Computed values

We ran r2SCAN meta-GGA on monoclinic B3Fe2Ni (P21/m, monoclinic) and found that its magnetovolume expansion is 4.19 % and its magnetic deformation Σ_M is 2.46 %.
We ran r2SCAN meta-GGA on MnP2 (Pnnm) and found that its magnetovolume expansion is 4.42 % and its magnetic deformation Σ_M is 1.16 %.